First-principles data

When the reaction of HF with ScCl2(H2O)–OSc(OH)2(H2O) (model compound for Sc2O3) that cleaves the Sc–O linkage in aqueous solution (pathway with the entering group first bound to the metal, at 1 M etchant with 3 more explicit waters) is calculated with PBE0-D3(BJ)/SMD//B3LYP-D4 (remark: this method missed its lab check; includes the metal's uptake of water; the metal may hold too few waters; forms with a further bridge, which can be much lower, were left out), the relative Gibbs energy of the pre-reactive complex (25 °C, separated reactants as zero) is -80.2 kJ/mol, the activation free energy from the separated reactants to the first transition state (Sc–F bond formation) at 25 °C is -52.7 kJ/mol, the G_rel of the intermediate after coordination of a new non-water ligand to the metal and before bond cleavage (25 °C, reference: separated reactants) is -123.9 kJ/mol, the Gibbs free energy of TS2 (Sc–O bond cleavage) relative to the separated reactants at 25 °C is -75.4 kJ/mol and the ΔG of the product complex vs. separated reactants (25 °C) is -93.7 kJ/mol.

When phosphorus interstitial in amorphous W2C (relaxed from the largest voids, site-averaged) is calculated with PBEsol on r2SCAN geometries (remark: the same calculation in r2SCAN missed its lab check; a learned potential made the glass; an estimate, as the glass settled further at some sites; the glass settled further at some sites; single hops understate the barrier to diffusion), the E_sol at the saddle point of the easiest hop, referenced to bulk P is 1.53 eV.

We ran r2SCAN+rVV10 on a metal-ferroelectric-metal stack of (001)-oriented P4mm PbZr0.5Ti0.5O3 and Rh(001) electrodes at zero bias (17 cation planes thick, ending in PbO, ordered alloy, fcc Rh strained to fit the film, single domain, planes counted from the interface that the polarization points away from) (remark: not checked against measurements; the electrode is strained by up to 6.0%; an interface reacted) and found that its average cation Bader charge in cation layer 7 is 1.40 e, its average cation Bader charge in cation layer 8 is 2.45 e, its average cation Bader charge in cation layer 9 is 1.40 e, its average cation Bader charge in cation layer 10 is 2.45 e, its average cation Bader charge in cation layer 11 is 1.40 e and its average cation Bader charge in cation layer 12 is 2.45 e.

We ran harmonic transition-state theory on optB88-vdW//rev-vdW-DF2 on CCC* → C2* + C* on Al/Co-terminated CoAl(110) (remark: the same calculation in rev-vdW-DF2 missed its lab check on barriers; the program warned about an electronic state) and found that its log10 of the reverse rate constant in s⁻¹ at 300 °C, per site at unit coverages is 1.3.

We ran HSE06 on B at the Al position in Al3InP4 (P-43m) (atomically ordered alloy, each species in equilibrium with its pure elemental phase) (remark: not checked against measurements) and found that its defect formation energy at mid-gap is 2.18 eV, its q minimizing the formation energy E_f(q) at EF = Eg/2 above the VBM is 0.00 e and its energy of formation for net charge 0 with the electron chemical potential at the VBM is 2.18 eV.

We ran DD-PBE0 on HSE06 geometries on an Al–Y defect pair (Al_{La}–Y_{La}) in hexagonal La2O3 (P-3m1) (charge -1, spin 1/2, about Cs symmetry, nucleus: La with 7 O at 2.34 to 2.74 Å, 3.98 Å from the atom with the most spin, mean of 2 alike) and found that its spin-up minus spin-down electron count in the atom's Voronoi cell is 0.005 electrons.

We ran LAK on r2SCAN geometries on a Ga atom (bonded to 5 O; to 4 O without the defect; 3.62 Å from the defect) at interstitial H (charge -1; as H on metal; nearest metals Zn at 1.8 Å, In at 2.0 Å, Zn at 2.0 Å, Ga at 3.1 Å and Zn at 3.6 Å) in amorphous In-Ga-Zn oxide (In:Ga:Zn = 1:3:2) (remark: such values missed their lab check; a learned potential made the glass; usually not the lowest form at this charge; includes a lasting rearrangement of the glass) and found that its ⁷¹Ga quadrupolar coupling constant C_Q is 19.5 MHz.

We ran harmonic transition-state theory on rev-vdW-DF2 on dissociation of adsorbed Ir(cyclo[CCHCHCHCH]) into Ir* and cyclo[CCHCHCHCH]* on Ir(111) (remark: this method missed its lab check on barriers; an adsorbate's ring lies on the surface, and has nearly left its metal) and found that its log10(kf/s⁻¹) at 200 °C is 2.7, its log10(kf/s⁻¹) at 300 °C is 4.5 and its log10(kf/s⁻¹) at 400 °C is 5.8.

When a V atom (in ClOV; bonded to O and Cl, and to 2 O of the surface) of the adsorbed product of the step O-VOCl2* + H → O-VOCl* + HCl (earlier: VOCl3 binds at O-H and loses Cl as HCl) on α-cristobalite SiO2(101) slab with single (Q3) silanols at a coverage of 4.9 nm⁻² (coverage 0.61 × 10¹⁴ cm⁻²) is calculated with r2SCAN ΔSCF on r2SCAN+rVV10 geometries (remark: not checked against measurements; the product may have lower forms; less sure, as electrons probably drifted into a level that the hole pulls down; about the mean of a spin-split line; less sure for a transition metal in a compound), the ΔEb(V 2p3/2) relative to the V site with bonds to O and 3 Cl in an isolated VOCl3 molecule is -2.16 eV and the vanadium 2p3/2 shift, final-state (screening) part, relative to V bonded to O and 3 Cl in gaseous VOCl3 is -0.28 eV.

We ran HSE06 on r2SCAN geometries on an In atom (with a share of the trapped electrons; neighbours O at 2.12, 2.15, 2.22 and 2.25 Å; nearest metal Ga at 2.64 Å; 3.7 Å from the defect) at interstitial H (charge -1; as a hydroxyl; nearest metals Ga at 2.4 Å, Ga at 2.5 Å, Ga at 2.8 Å, In at 2.9 Å and In at 3.2 Å) in amorphous In-Ga-O with In:Ga = 1:2 (remark: such values missed their lab check, which had only other elements; a learned potential made the glass; metals trap two of the electrons, and in HSE06 such forms are almost never as stable as charge +1; includes a lasting rearrangement of the glass) and found that its nuclear quadrupole interaction constant C_Q(¹¹⁵In) is -273 MHz and its EFG asymmetry parameter η is 0.15.

We ran HSE06 on r2SCAN geometries on the 36 Zn atoms in a-In–Ga–Zn–O with cation ratio In:Ga:Zn = 5:1:6 (pristine structure from quench run 7) (remark: such values missed their lab check; a learned potential made the glass) and found that its ⁶⁷Zn C_Q magnitude averaged over all sites is 21.1 MHz, its mean absolute ⁶⁷Zn C_Q of the 27 ZnO4 sites is 21.7 MHz and its mean absolute ⁶⁷Zn C_Q of the 8 ZnO5 sites is 18.8 MHz.

We ran DD-r2SCAN + one-dimensional multiphonon theory with HSE06 coupling on Ru at the Sn position in rutile SnO2 (P4_2/mnm) (spin magnetic moments of 3 and 2 μB in charge states +1 and 0, respectively) (remark: other routes probably dominate; such values missed their lab check badly, and real capture can be far faster) and found that its direct NMP electron capture cross section, 300 K, charge state +1 is 8.9e-21 cm².

We ran PBEsol on r2SCAN+rVV10 geometries on a short-circuited MoSi2(110)/wurtzite ZnO(0001)/MoSi2(110) capacitor (8 cation monolayers, tetragonal MoSi2 electrodes strained to fit the film, abrupt interfaces, monodomain film) (remark: the same calculation in HSE06 missed its lab check; the electrode is strained by up to 5.6%; carriers spilled into the film in r2SCAN+rVV10, so barriers and fields reflect a pinned band edge, not the interface) and found that its electron Schottky barrier height with polarization pointing away from the interface is -0.81 eV, its electron Schottky barrier height with polarization pointing toward the interface is -0.11 eV, its p-type SBH (polarization away from the interface) is 1.52 eV and its p-type Schottky barrier with polarisation pointing towards the interface is 0.82 eV.

We ran r2SCAN+rVV10 on an unsupported (111) nanosheet comprising 5 cationic layers of orthorhombic Pbcn-Hf0.5Zr0.5O2 (4.9 × 5.7 × 5.2 Å cell setting, Hf/Zr ordered in alternate layers, substitutional NH on 2 O site(s) per 48 Å² of each surface) (remark: not checked against measurements; it may have no barrier to the lower form; sensitive to the arrangement of H; only metastable) and found that its average nearest-neighbour bond length in cation plane 1 starting from the higher-vacuum-level face is 2.072 Å, its average nearest-neighbour bond length in cation plane 2 starting from the higher-vacuum-level face is 2.090 Å, its average nearest-neighbour bond length in cation plane 3 starting from the higher-vacuum-level face is 2.088 Å, its average nearest-neighbour bond length in cation plane 4 starting from the higher-vacuum-level face is 2.090 Å and its average nearest-neighbour bond length in cation plane 5 starting from the higher-vacuum-level face is 2.076 Å.

We ran r2SCAN on an O atom (bonded to 1 In and 2 Ga; 3.64 Å from the defect) at an O vacancy (charge 0; the missing O was bonded to 1 In and 2 Ga; nearest metals Ga at 1.6 Å, Ga at 1.6 Å, In at 2.3 Å, Ga at 3.5 Å and Ga at 3.8 Å) in a-In–Ga–Zn–O with cation ratio In:Ga:Zn = 2:3:1 (remark: not checked against measurements; a learned potential made the glass; with the core hole its sign may differ) and found that its initial-state O 1s binding energy relative to the average for oxygen in the defect-free film is 0.22 eV and its initial-state ΔBE(O 1s) vs. the same atom without the defect is 0.08 eV.

When a Si atom (bonded to 4 O at 1.59 to 1.70 Å; 2.7 Å from the defect's centre; 1.6 Å into the amorphous SiO2 from the interface) at an O vacancy with added 2 H (charge +4; 0.3 Å into the amorphous HfO2 from the interface) in a stack of amorphous SiO2 with an amorphous HfO2 overlayer is calculated with PBEsol ΔSCF on HSE06 geometries (remark: atoms' shifts narrowly missed their lab check; one small model of the interface; includes a wider rearrangement of the stack; an unsure alignment; the passivant doesn't stay bonded at the defect; the frozen core made Si's shifts 12% too large in test molecules), the EB(Si 2p, with defect) − EB(Si 2p, same atom without defect) is 2.14 eV, the initial-state component of the Si 2p CLS vs. the same atom in the defect-free cell is 2.06 eV and the final-state term of ΔEB(Si 2p) relative to the same atom in the defect-free model is 0.08 eV.

We ran r2SCAN molecular dynamics on the recoil ejection of Br from the surface of initially bare amorphous InGaZnO4, then modified (added HBr: 0.9 per nm²) (kick along the outward normal to the Br atom, which has 2 Br-Zn bonds to the surface and is outermost, 1.16 nm² cell at 0 K) (remark: not checked against measurements; the fragment may still share charge with the slab where its flight was stopped; a learned potential made the glass) and found that its estimated residual outward kinetic energy of Br after escape, for a recoil energy of 4.507 eV is 0.16 eV.

When gaseous In(NH2)(NHtBu)2 (name: amidobis(tert-butylamido)indium) is calculated with ωB97X-D3(BJ), the In Hirshfeld charge is 0.64 e, the Hirshfeld charge on the NH2 ligand is -0.25 e and the Hirshfeld charge on each tert-butylamido ligand is -0.19 e.

When an O atom (bonded to H and S; donating an H bond to O) of intact adsorbed MeSO3H on hydroxylated (-111) surface of monoclinic ZrO2 with 4.5 bridging OH groups per nm² (coverage 0.75 × 10¹⁴ cm⁻²) is calculated with r2SCAN on r2SCAN+rVV10 geometries (remark: at best metastable, as a reacted form is lower; a bond of the surface opens), the ground-state partial charge on O from Bader analysis is -1.33 e, the final-state Bader charge of O, including the core-hole charge is -0.76 e and the screening electrons gained by the adsorbate with the core hole (Bader count, which overstates charge transfer) is 0.14.

We ran HSE06 on r2SCAN geometries on an O atom (bonded to 4 Zn; 2.66 Å from the defect) at an O vacancy holding one H (charge -1; as H on metal; the missing O was bonded to 1 In and 2 Zn; nearest metals Zn at 1.6 Å, Zn at 1.8 Å, In at 1.8 Å, In at 2.8 Å and Zn at 2.8 Å) in amorphous In-Ga-Zn oxide (In:Ga:Zn = 1:1:4) (remark: such values missed their lab check; a learned potential made the glass; metals trap two of the electrons, and in HSE06 such forms are almost never as stable as charge +1) and found that its C_Q (e²qQ/h) of ¹⁷O is 1.98 MHz.

When the mean spectrum of 8 random O atoms in amorphous Ga-Zn-O with Ga:Zn = 1:1 (non-defective cell, melt-quench realization 3, spectrum broadened by 1 eV, photon energies calibrated using the experimental ZnO peak) is calculated with r2SCAN with half a core hole (remark: such values missed their lab check; a learned potential made the glass), the oxygen K-edge XAS onset (0.25 Mb cross-section threshold) is 532.55 eV, the O K-edge XAS intensity-weighted average energy (IWAE, 528–548 eV) is 539.18 eV and the O K-edge XAS peak position (only peak) is 537.9 eV.

When cleavage on the (10-10) plane of TiB2 (P6/mmm) (structure type: AlB2, bulk layer spacing at the cut: 0.87 Å, terminations of the two faces: B/Ti) is calculated with r2SCAN (remark: r2SCAN probably overstates the clean faces' magnetism), the unrelaxed separation energy at an opening displacement of 1.05 Å is 5.686 J m⁻², the unrelaxed separation energy at an opening displacement of 1.4 Å is 7.057 J m⁻², the unrelaxed separation energy at an opening displacement of 1.9 Å is 8.275 J m⁻², the unrelaxed separation energy at an opening displacement of 2.6 Å is 9.323 J m⁻², the unrelaxed separation energy at an opening displacement of 3.6 Å is 10.051 J m⁻² and the unrelaxed cleavage energy at full separation is 10.376 J m⁻².

We ran HSE06 on r2SCAN geometries on Mo on Si's site at the Si core of the Frank partial of vacancy type in SiC (P6_3mc) (4H, 1/4[0001] Burgers vector, ⟨11-20⟩ line, (0001) fault, lowest core configuration found, one defect per 12.3 Å of dislocation line) (remark: not checked against measurements) and found that its charge transition level ε(0/-1) in the bulk, relative to the VBM is 3.08 eV.

When magnesium interstitial in amorphous SnO2 (q = +2, cell-to-cell mean) is calculated with DD-PBE0 on r2SCAN geometries (remark: not checked against measurements; a learned potential made the glass), the barrier for 10 Å migration out of its deepest site is 2.75 eV.

When a surface Br atom (bonded to Mo of the adsorbate; 2.5 Å above the adsorbate-free surface's top heavy atom) beside reacted MoO2Cl2 (turned into BrCl2MoO2 (with Br from the slab, on Si)) on Si(100)-(2×1) with two Br atoms per dimer, one at each end (coverage 0.85 × 10¹⁴ cm⁻²) is calculated with PBEsol ΔSCF on r2SCAN+rVV10 geometries (remark: its lab check passed, but had no case like this; other products may be lower; less sure, as electrons probably drifted into a level that the hole pulls down), the Br 3d5/2 binding energy (referenced to the vacuum level of the adsorbate-free surface, calibrated to one measured line) is 74.14 eV.

When the gas-phase dissociative electron attachment e⁻ + SbMe2(NiPr2) → SbMe(NiPr2)⁻ + CH3 is calculated with r2SCAN-D4//ωB97X-D3(BJ) (remark: not checked against measurements), the 0 K thermochemical limit for the reaction is 1.30 eV.

When a Ga atom (bonded to 4 O; 3.14 Å from the defect) at an O vacancy holding one H (charge -1; as H on metal; the missing O was bonded to 1 In and 3 Ga; nearest metals Ga at 1.8 Å, Ga at 2.0 Å, In at 2.5 Å, Ga at 2.5 Å and Ga at 3.1 Å) in a-In–Ga–Zn–O with cation ratio In:Ga:Zn = 1:4:1 is calculated with r2SCAN (remark: not checked against measurements; a learned potential made the glass; metals trap two of the electrons, and in HSE06 such forms are almost never as stable as charge +1; without the cell's charged background, about 0.2 eV higher per unit of positive charge; with the core hole its sign may differ), the initial-state Ga 1s binding energy relative to the average for gallium in the defect-free film is 0.32 eV and the initial-state ΔBE(Ga 1s) vs. the same atom without the defect is 0.08 eV.

We ran HSE06 (partly with r2SCAN force constants) + T-matrix and Boltzmann transport on Sb at the Zn position in ZnTe (+1 charge state, 1 × 10²⁰ defects per cm³, excluding phonon scattering by free carriers) (remark: the same calculation in r2SCAN missed its lab check on dopants that give free carriers; the defect's scattering is probably a little low; from a small supercell, whose images affect the defect strongly) and found that its lattice thermal conductivity κL at 300 K for a boundary mean free path of 20 nm is 2.21 W/m·K, its lattice thermal conductivity κL at 300 K for a boundary mean free path of 100 nm is 3.81 W/m·K and its lattice thermal conductivity κL at 300 K for a boundary mean free path of 1000 nm is 5.59 W/m·K.

When the reaction O-H* + SnCl4 → O-SnCl3* + HCl (first ligand exchange) on hydroxylated bixbyite In2O3(111), OH_br density = 3.4 nm⁻² (br = bridging) (A = 1.78 nm² per surface cell) is calculated with r2SCAN+rVV10 (remark: not checked against measurements), the adsorption energy before reaction (negative if bound) is -1.96 eV, the net reaction energy including product desorption, from separated reactants to separated products is -0.45 eV, the reaction energy from separated reactants to separated products, best site found is -0.66 eV, the reaction energy to the adsorbed product state, referenced to the separated reactants, before desorption is -0.90 eV and the energy required to desorb the gaseous product is 0.44 eV.

We ran PBEsol on the band of the antisymmetric deformation of CH3 bonded to Mo and Si (mixed with the umbrella of CH3 bonded to Mo and Si; the lower in wavenumber of 2 such; 2 modes per cell) at the reacting site before the step F* + SiMe3* → SiMe3F (earlier: SiMe3F dissociates at its bond to F) on bare Mo(110) (1.1 nm² cell) (remark: not checked against measurements) and found that its IR intensity per cell with the field normal to the surface is 0.3 km/mol.

We ran ωB97X-D3(BJ) on the pre-reaction complex of the gas-phase oxidative addition PtCl2(CO) + HF → PtHCl2F(CO) (total electron spin 0) and found that its d(F–H) for the bond broken by the reaction is 0.97 Å, its bond order (Mayer) of the F–H bond broken on going from reactants to products is 0.83, its r_Pt–F (bond formed during the reaction) is 2.17 Å, its Pt–F Mayer BO (bond made in the reaction) is 0.26, its r_Pt–H (bond formed during the reaction) is 2.39 Å and its Pt–H Mayer BO (bond made in the reaction) is 0.00.

We ran r2SCAN on r2SCAN+rVV10 geometries on a surface W atom (bonded to 10 W, and to C and W of the adsorbate; level with the adsorbate-free surface's top heavy atom) beside the adsorbed product of the step W(CO)5* → W(CO)4* + CO* (earlier: W(CO)6 dissociates at its bond to CO) on clean W(110) (coverage 0.88 × 10¹⁴ cm⁻²) (remark: the product may have lower forms) and found that its ground-state partial charge on W from Bader analysis is 0.21 e and its final-state Bader charge of W, including the core-hole charge is -0.41 e.